First-principles data

When the gas-phase dissociative ionization e⁻ + NiH(acac) → NiH + acac⁺ (rearranged) + 2 e⁻ (acac: acetylacetonato) is calculated with B2GP-PLYP-D3(BJ)//ωB97X-D3(BJ) (remark: not checked against measurements; spin-contaminated), the thermodynamic threshold (T = 0 K) is 12.34 eV. When the gas-phase dissociative ionization e⁻ + Zn(OiPr)2 → Zn(OiPr) + OiPr⁺ (rearranged) + 2 e⁻ is calculated with B2GP-PLYP-D3(BJ)//ωB97X-D3(BJ) (remark: not checked against measurements), the thermodynamic threshold (T = 0 K) is 9.29 eV. When the gas-phase dissociative electron attachment e⁻ + Ag(MeCp) → Ag + MeCp⁻ is calculated with PBE0-D3(BJ)//ωB97X-D3(BJ) (remark: not checked against measurements), the thermodynamic threshold (T = 0 K) is -0.21 eV. When dissociative electron ionisation of an isolated AlF2(NH2) molecule into AlF2⁺, neutral NH2 and 2 outgoing electrons is calculated with PBE0-D3(BJ)//ωB97X-D3(BJ) (remark: not checked against measurements), the thermodynamic threshold (T = 0 K) is 13.20 eV. We ran r2SCAN-D4//ωB97X-D3(BJ) on the gas-phase dissociative ionization e⁻ + tmeda → CH2NMe2⁺ + CH2NMe2 + 2 e⁻ (parent molecule: tetramethylethylenediamine) and found that its thermodynamic threshold (T = 0 K) is 8.33 eV. We ran r2SCAN-D4//ωB97X-D3(BJ) on the gas-phase dissociative electron attachment e⁻ + MoCp(NH2)2 → MoCp(NH2) + NH2⁻ (remark: not checked against measurements; a ground state's spin is unsure) and found that its thermodynamic threshold (T = 0 K) is 2.61 eV. We ran B2GP-PLYP-D3(BJ)//ωB97X-D3(BJ) on the gas-phase ion-pair formation e⁻ + PHBr2 → PHBr⁺ + Br⁻ + e⁻ (remark: not checked against measurements) and found that its thermodynamic threshold (T = 0 K) is 8.28 eV. When the process SnFI2(g) + e⁻ → SnI2(g) + F⁺(g) + 2e⁻ is calculated with CCSD(T)//ωB97X-D3(BJ) (remark: not checked against measurements), the thermodynamic threshold (T = 0 K) is 20.49 eV. We ran PBE0-D3(BJ)//ωB97X-D3(BJ) on the gas-phase ion-pair formation e⁻ + GeMe3(acac) → GeMe3⁺ + acac⁻ + e⁻ (acac: acetylacetonato) (remark: not checked against measurements) and found that its thermodynamic threshold (T = 0 K) is 6.79 eV. We ran CCSD(T)//ωB97X-D3(BJ) on gas-phase negative ion formation via e⁻ + IrO2I2 → IrOI2⁻ + O (remark: not checked against measurements; a large triples correction) and found that its thermodynamic threshold (T = 0 K) is 0.63 eV. When the gas-phase ion-pair formation e⁻ + SiF2(NH3) → SiF(NH3)⁺ + F⁻ + e⁻ is calculated with ωB97M-V//ωB97X-D3(BJ) (remark: not checked against measurements), the thermodynamic threshold (T = 0 K) is 8.99 eV. When the gas-phase dissociative ionization e⁻ + GaMe(OH2) → Ga(OH2)⁺ + CH3 + 2 e⁻ is calculated with B2GP-PLYP-D3(BJ)//ωB97X-D3(BJ) (remark: not checked against measurements), the thermodynamic threshold (T = 0 K) is 7.72 eV. We ran B2GP-PLYP-D3(BJ)//ωB97X-D3(BJ) on the gas-phase dissociative electron attachment e⁻ + SiMe2(OEt)2 → SiMe(OEt)2 + CH3⁻ (remark: not checked against measurements) and found that its thermodynamic threshold (T = 0 K) is 4.02 eV. We ran PBE0-D3(BJ)//ωB97X-D3(BJ) on the gas-phase dissociative electron attachment e⁻ + AlMe(NH2)2 → AlMe(NH2)⁻ + NH2 (remark: not checked against measurements) and found that its thermodynamic threshold (T = 0 K) is 3.57 eV. We ran B2GP-PLYP-D3(BJ)//ωB97X-D3(BJ) on the gas-phase ion-pair formation e⁻ + Sn(dmamp)2 → Sn(dmamp)⁺ + dmamp⁻ + e⁻ (dmamp: 1-dimethylamino-2-methyl-2-propoxo) (remark: not checked against measurements) and found that its thermodynamic threshold (T = 0 K) is 7.40 eV. We ran PBE0-D3(BJ)//ωB97X-D3(BJ) on the gas-phase ion-pair formation e⁻ + SnMe3(CF3) → SnMe3⁺ + CF3⁻ + e⁻ (remark: not checked against measurements) and found that its thermodynamic threshold (T = 0 K) is 7.68 eV. When the gas-phase dissociative electron attachment e⁻ + InF3(NHMe2) → InF2(NHMe2) + F⁻ is calculated with r2SCAN-D4//ωB97X-D3(BJ) (remark: not checked against measurements), the thermodynamic threshold (T = 0 K) is 1.45 eV. We ran CCSD(T)//ωB97X-D3(BJ) on the polar dissociation of an isolated AlHF molecule to AlF⁺ and H⁻ by electron impact (remark: not checked against measurements) and found that its thermodynamic threshold (T = 0 K) is 10.32 eV. We ran CCSD(T)//ωB97X-D3(BJ) on the gas-phase ion-pair formation e⁻ + CoOBr2 → CoOBr⁺ (rearranged) + Br⁻ + e⁻ (remark: not checked against measurements; some of this molecule's thresholds have a large triples correction) and found that its thermodynamic threshold (T = 0 K) is 8.52 eV. We ran B2GP-PLYP-D3(BJ)//ωB97X-D3(BJ) on the gas-phase dissociative ionization e⁻ + RhMeF → RhF + CH3⁺ + 2 e⁻ (remark: not checked against measurements) and found that its thermodynamic threshold (T = 0 K) is 11.97 eV. When the reaction InHBr2(g) + e⁻ → InBr2⁺(g) + H(g) + 2e⁻ is calculated with B2GP-PLYP-D3(BJ)//ωB97X-D3(BJ) (remark: not checked against measurements), the thermodynamic threshold (T = 0 K) is 10.45 eV. We ran CCSD(T)//ωB97X-D3(BJ) on gas-phase negative ion formation via e⁻ + ZrCl3(OSiH3) → ZrCl2(OSiH3)⁻ + Cl (remark: not checked against measurements) and found that its thermodynamic threshold (T = 0 K) is 3.73 eV. We ran B2GP-PLYP-D3(BJ)//ωB97X-D3(BJ) on the gas-phase dissociative ionization e⁻ + SrCp2 → SrCp⁺ + Cp + 2 e⁻ (remark: not checked against measurements) and found that its thermodynamic threshold (T = 0 K) is 8.82 eV. When the gas-phase ion-pair formation e⁻ + AuCl(CNMe) → Au(CNMe)⁺ + Cl⁻ + e⁻ (CNMe: methyl isocyanide) is calculated with B2GP-PLYP-D3(BJ)//ωB97X-D3(BJ) (remark: not checked against measurements), the thermodynamic threshold (T = 0 K) is 7.60 eV.